Computed values

Crystal, Space group, Method, Result
Sn3MgLa2Sr2O12, P1, r2SCAN, volumetric mass density 6.46 g/cm³; energy relative to competing phases 11 meV atom⁻¹; E_coh 5.60 eV per atom
Mg5Te4S, I-4m2, "strained cells' levels (r²SCAN, without spin-orbit coupling)", deformation potential Ξ of the conduction band 1.1 eV